Task: estimate the r2SCAN ΔSCF on r2SCAN+rVV10 geometries result for an N atom (in C9H24HfN3; bonded to 2 C and Hf, and to Si of the surface; N-C 1.50 to 1.51 Å, N-Hf 2.21 Å, N-surface Si 1.96 Å) of the adsorbed product of the step Hf(NEtMe)4 → Hf(NEtMe)3* + NEtMe* on clean β-Si$_{3}$N$_{4}$(0001) surface (coverage 0.67 per nm²) (remark: its lab check passed, but had no case like this; the surface is metastable, as it has a lower form; the product may have lower forms).
Answer: core-level N 1s binding energy (from the vacuum level of the adsorbate-free surface, calibrated to one measured line) 405.83 eV, core-level N 1s binding-energy shift (relative to the substrate's own line) 3.19 eV, initial-state part of the N 1s shift (relative to the substrate's own line) 3.14 eV and final-state (screening) part of the N 1s shift (relative to the substrate's own line) 0.05 eV

Q: What does HSE06 ΔSCF on r2SCAN+rVV10 geometries give for an N atom (in C9H17HfN2; bonded to 2 C and Hf; accepting an H bond from O; one of 2 alike) of the adsorbed product of the step O-H* + HfCp(NMe2)3 → O-Hf(C5H5)(NMe2)2* + HNMe2 on α-cristobalite SiO2(101) with 4.9 single silanols per nm² (coverage 0.61 per nm²) (remark: its lab check passed, but had no case like this; the product may have lower forms)?
A: The core-level N 1s binding energy (from the vacuum level of the adsorbate-free surface, calibrated to one measured line) is 403.58 eV.